Simulation summary

Task: estimate the HSE06-D3(BJ)//r2SCAN+rVV10 result for the etch step (*Si)SiF3 + HF(g) → *SiH + SiF4(g) (HF breaking the last Si-Si back bond; once the site has reacted with 2 HF) on (110) surface of silicon with every outermost atom terminated by a single hydrogen atom (simulation cell of 1.25 nm²) (remark: its k-points omit Γ, so the gap may be too wide; may include the relief of strain in an etched pit).
Answer: calculated gap of the thin slab with its surface states (after the step, with any gaseous product gone) 2.55 eV, highest occupied level of the slab (after the step, with any gaseous product gone, relative to vacuum) -5.59 eV and lowest unoccupied level of the slab (after the step, with any gaseous product gone, relative to vacuum) -3.03 eV